Simulation summary

Within G0W0@ωB97X-D3(BJ)//ωB97X-D3(BJ), gaseous CF3CHFCF3 (name: 1,1,1,2,3,3,3-heptafluoropropane) (remark: not checked against measurements) is found to have an E_B of occupied level 10 (numbered from the HOMO, degenerate levels grouped) of 20.8 eV, an E_B of occupied level 11 (numbered from the HOMO, degenerate levels grouped) of 21.3 eV, an E_B of occupied level 12 (numbered from the HOMO, degenerate levels grouped) of 21.5 eV, an E_B of occupied level 13 (numbered from the HOMO, degenerate levels grouped) of 23.3 eV, an E_B of occupied level 14 (numbered from the HOMO, degenerate levels grouped) of 24.6 eV and an E_B of occupied level 15 (numbered from the HOMO, degenerate levels grouped) of 27.2 eV.
gaseous SiH(OH)3 (name: trihydroxysilane) was studied in G0W0@ωB97X-D3(BJ)//ωB97X-D3(BJ) (remark: not checked against measurements), where its E_B of occupied level 10 (numbered from the HOMO, degenerate levels grouped) equals 31.6 eV and its E_B of occupied level 11 (numbered from the HOMO, degenerate levels grouped) equals 32.3 eV.
gaseous SiF(OH)3 (name: fluorotrihydroxysilane) was studied in G0W0@ωB97X-D3(BJ)//ωB97X-D3(BJ) (remark: not checked against measurements), where its E_B of occupied level 10 (numbered from the HOMO, degenerate levels grouped) equals 20.4 eV, its E_B of occupied level 11 (numbered from the HOMO, degenerate levels grouped) equals 31.9 eV, its E_B of occupied level 12 (numbered from the HOMO, degenerate levels grouped) equals 32.7 eV and its E_B of occupied level 13 (numbered from the HOMO, degenerate levels grouped) equals 37.4 eV.